Task: estimate the ωB97M-V//ωB97X-D3(BJ) result for gaseous Li(OH) (name: hydroxolithium).
Answer: O 2p weight in the hole orbital created by vertical ionization 98 % and √⟨r²⟩ of the orbital emptied upon vertical ionization 1.0 Å

Task: estimate the ωB97M-V//ωB97X-D3(BJ) result for gaseous AlH2(OiPr) (name: dihydrido(isopropoxo)aluminium).
Answer: O 2p weight in the hole orbital created by vertical ionization 57 %, C 2p weight in the hole orbital created by vertical ionization 22 %, H 1s weight in the hole orbital created by vertical ionization 12 %, Al 3p weight in the hole orbital created by vertical ionization 4 % and √⟨r²⟩ of the orbital emptied upon vertical ionization 1.6 Å